rhombohedral BaTi3S6 (barium titanium sulfide) (R-3) was studied in DFT-LDA, where its ρ equals 3.56 g/cm³ and its DOS at EF equals 0.50 per eV per atom. Within r²SCAN, hexagonal Mo2Ga2C (molybdenum gallium carbide) (P63/mmc) is found to have a ρ of 7.89 g/cm³, a ΔE vs. competing phases of 22 meV per atom, an energy of cohesion of 5.06 eV per atom and a DOS at EF of 0.35 per eV per atom. tetragonal Nb-Pd-Pt compound NbPd2Pt (I4/mmm) was studied in r²SCAN, where its ρ equals 13.49 g/cm³, its ΔE vs. competing phases equals 18 meV per atom, its energy of cohesion equals 5.62 eV per atom and its DOS at EF equals 0.49 per eV per atom. triclinic ZrCsBrCl6 (P-1) was studied in r²SCAN, where its ρ equals 2.80 g/cm³, its ΔE vs. competing phases equals 54 meV per atom and its energy of cohesion equals 3.44 eV per atom. orthorhombic RaSrNb2O7 (radium strontium niobium oxide) (Cmc21) was studied in r²SCAN, where its ρ equals 6.16 g/cm³ and its energy of cohesion equals 6.41 eV per atom. Within r2SCAN+rVV10, tetragonal LiMnSb (lithium manganese antimonide) (P4/nmm) is found to have a ρ of 4.58 g/cm³, a ΔE vs. competing phases of -34 meV per atom and an energy of cohesion of 3.10 eV per atom. Within r²SCAN, tetragonal SrRh2Be4P2 (strontium rhodium beryllium phosphide) (P4/mmm) is found to have a ρ of 5.08 g/cm³, a ΔE vs. competing phases of 109 meV per atom, an energy of cohesion of 4.51 eV per atom and a DOS at EF of 0.14 per eV per atom. Within GGA-PBEsol, hexagonal Ba-Tl compound BaTl5 (P6/mmm) is found to have a ρ of 9.93 g/cm³ and a DOS at EF of 0.61 per eV per atom. orthorhombic RbOH (Cmc21) was studied in r2SCAN+rVV10, where its ρ equals 3.73 g/cm³, its ΔE vs. competing phases equals -195 meV per atom and its energy of cohesion equals 3.46 eV per atom. In the lab, RbOH (P21/m) shows a density of 3.203 g/cm³ (284 K). Within r²SCAN, hexagonal Rh2Ir7C (rhodium iridium carbide) (P-6m2) is found to have a ρ of 19.46 g/cm³, an energy of cohesion of 6.69 eV per atom and a DOS at EF of 0.944 per eV per atom. Within r²SCAN, tetragonal LiBiTe2 (lithium bismuth telluride) (P4mm) is found to have a ρ of 6.22 g/cm³, a ΔE vs. competing phases of 76 meV per atom and an energy of cohesion of 2.64 eV per atom. Within r²SCAN, cubic HfBa2GeO6 (Fm-3m) is found to have a ρ of 7.88 g/cm³, a ΔE vs. competing phases of 44 meV per atom and an energy of cohesion of 6.17 eV per atom. Within r²SCAN, orthorhombic ScGe (scandium germanide) (Cmcm) is found to have a ρ of 5.12 g/cm³, a ΔE vs. competing phases of -40 meV per atom, an energy of cohesion of 4.84 eV per atom and a DOS at EF of 0.47 per eV per atom. Within GGA-PBEsol, tetragonal Sn2SbTe (P4/mmm) is found to have a ρ of 6.88 g/cm³ and a DOS at EF of 0.55 per eV per atom. monoclinic ICl (P21/c) was studied in r2SCAN+rVV10, where its ρ equals 4.04 g/cm³ and its energy of cohesion equals 1.63 eV per atom. In the lab, it shows a density of 3.85 g/cm³ (298 K). hexagonal NaAuSi (sodium gold silicide) (P-6m2) was studied in r²SCAN, where its ρ equals 7.09 g/cm³, its energy of cohesion equals 3.27 eV per atom and its DOS at EF equals 0.251 per eV per atom.